First-principles data

La<sub>4</sub>IrPTe<sub>2</sub> [P2/m, no. 10] by r²SCAN+rVV10 -> average volume of lanthanum atoms by Bader partitioning 23.1 Å3, average volume of iridium atoms by Bader partitioning 34.7 Å3, average volume of phosphorus atoms by Bader partitioning 32.9 Å3, average volume of tellurium atoms by Bader partitioning 42.2 Å3
CaCdSn [P-62m, no. 189] by r2SCAN -> modulus of elasticity in shear 31.6 GPa, Young modulus 77.7 GPa, Poisson ratio (ν) 0.23, density 5.67 g/cm^3, K 47.9 GPa, elastic anisotropy (universal index) 0.05
Ta2Nb3In [P4/mmm] by r2SCAN -> real part of the dielectric function at 633 nm -2.7, Im(ε) at 633 nm 25
CrRh<sub>5</sub>Ir<sub>2</sub> [I4/mmm, no. 139] by r2SCAN -> density of electronic states at ε<sub>F</sub> 0.95 per eV per atom
La<sub>2</sub>Ga<sub>3</sub>Ge<sub>2</sub> [C2/m, no. 12] by r2SCAN -> Ge quadrupolar coupling constant C<sub>Q</sub> (absolute value) 26.9 MHz, highest ν<sub>NQR</sub>(Ge) 4.47 MHz
MgBeSn<sub>2</sub>As<sub>4</sub> [I-4, no. 82] by HSE06 -> theoretical band gap E<sub>g</sub> 1.3 eV
α-Mg<sub>4</sub>B<sub>2</sub>S<sub>6</sub>O<sub>25</sub> by r2SCAN -> effective mass of electrons 0.55 m0
Pd10Au11Sn3 [P4mm] by r2SCAN -> average volume of palladium atoms by Bader partitioning 16.1 Å3, average volume of gold atoms by Bader partitioning 17.5 Å3, average volume of tin atoms by Bader partitioning 15.7 Å3
Na3CuH4 [Pmn21] by r2SCAN -> electric field gradient V<sub>zz</sub> at Cu 0.86 ×10²¹ V/m², η of the EFG at Cu 0.28, Cu quadrupolar coupling constant C<sub>Q</sub> (absolute value) 4.58 MHz, highest ν<sub>NQR</sub>(Cu) 2.32 MHz
indium(I) selenide [P-3m1, no. 164] by r²SCAN+rVV10 -> plasma energy 5.08 eV, root-mean-square Fermi velocity 9.58 ×10⁵ m/s, ρλ 19.0 ×10⁻¹⁶ Ω m², ω<sub>p</sub>,min 4.78 eV, maximum Drude plasma frequency 5.65 eV, ρ<sub>0λ</sub> along the best axis 15.3 ×10⁻¹⁶ Ω m²
MnGaCl<sub>5</sub> [C2/c, no. 15] by r²SCAN+U+rVV10 shifted to the HSE06 gap -> n(589 nm) at 16° from the a axis 1.78, refractive index n along [010] at λ = 589 nm 1.79, n at 589 nm along the indicatrix axis 12° from the crystallographic c axis 1.83
CuAl<sub>5</sub>Se<sub>8</sub> [C2, no. 5] by r2SCAN -> E above hull 0.0 meV per atom, cohesive energy of the solid 3.94 eV/atom, density 4.12 g/cm^3
Ti2Cr4Al3C3 [C2/c] by r2SCAN -> C11 333 GPa, C12 64.9 GPa, C13 84.8 GPa, C22 335 GPa, C23 86.5 GPa, C33 273 GPa
Rb<sub>2</sub>LiNbS<sub>4</sub> [Fddd, no. 70] by r²SCAN+rVV10 -> hole effective mass along the a axis 1.3 m0, c-axis hole effective mass 1.8 m0, effective hole mass parallel to b 5.5 m0
C10H13ClN4O [Cc] by r²SCAN+rVV10 -> electron mass in a direction 7° away from the perpendicular to the b–c plane 7.9 m0, electron effective mass along [010] 13 m0, conduction-band effective mass at 7° from the c axis 16 m0
YScRh4Ga2 [P4/mmm] by r2SCAN -> average Y Bader charge 1.60 e, average Sc Bader charge 1.58 e, average Rh Bader charge -0.93 e, average Ga Bader charge 0.27 e